Computed values

According to r2SCAN meta-GGA, ZrO2 (zirconium(IV) oxide) (space group #137) (tetragonal structure, in tension along [001], other stresses relaxed) has an interatomic distance of the most elongated Zr-O neighbor pair at 0% strain in tension of 2.399 Å, an interatomic distance of the most elongated Zr-O neighbor pair at 1% strain in tension of 2.418 Å and an interatomic distance of the most elongated Zr-O neighbor pair at 2.5% strain in tension of 2.447 Å.